Calculated properties

Calculations on tetragonal V-Mo-Al compound V$_4$MoAl in P4/mmm with r²SCAN yield a ρλ figure of merit for c-axis transport of 16.18 10⁻¹⁶ Ω m².
With r²SCAN, we obtain for tetragonal V$_2$SiSb$_3$ in P-4m2 a ρλ figure of merit for c-axis transport of 47.57 10⁻¹⁶ Ω m².
With GGA-PBEsol, we obtain for tetragonal calcium palladium platinum germanide CaPdPtGe$_2$ in I-4m2 a ρλ figure of merit for c-axis transport of 12.87 10⁻¹⁶ Ω m².
Calculations on RuNi2Al3 in P-3m1 with r²SCAN yield a ρλ figure of merit for c-axis transport of 10.20 10⁻¹⁶ Ω m².